Simulation summary

Formula  Space group  System  Functional  Remark  Isotropic ⁶⁹Ga hyperfine coupling a [MHz]  Axial ⁶⁹Ga hyperfine coupling b (A∥ = a + 2b) [MHz]
β-Ga2O3  -  (Si_Ga + Ti_Ga) complex, charge +1, spin 1/2, on the Ga site with 4 O at a mean 1.84 Å and the Ga site with 6 O at a mean 2.00 Å, about Cs symmetry, nucleus: Ga with 4 O at 1.82 to 1.86 Å, 3.3 Å from the atom with the most spin, mean of 2 alike  DD-PBE0 on HSE06 geometries  rough, as it's sensitive to the k-mesh; the isotropic part lacks core polarization  43.8  1.42
zinc-blende GaAs  F-43m  Ga on As's site next to S on As's site, charge +1, spin 1, about Cs symmetry, nucleus: Ga with 4 Ga at 2.39 to 2.52 Å, part of the defect and with the most spin  PBEsol on HSE06 geometries  the ground state is unsure; the isotropic part lacks core polarization  -17.1  -30.0
zinc-blende GaP  -  Hg_Ga, charge 0, spin 1/2, about Cs symmetry, nucleus: Ga with 4 P at 2.33 to 2.37 Å, 2.33 Å from the atom with the most spin  hybrid DFT (HSE06)  probably depends on the cell's size; sensitive to the k-mesh; the isotropic part lacks core polarization  -35.0  -1.06
hexagonal GaN  -  (Mn_Ga + V_Ga) complex, charge +1, spin 2, about C1 symmetry, nucleus: Ga with 4 N at 1.93 to 1.94 Å, 4.53 Å from the atom with the most spin  DD-PBE0 on HSE06 geometries  a state with opposed spins is lower; the ground state is unsure; the isotropic part lacks core polarization  -24.3  -0.34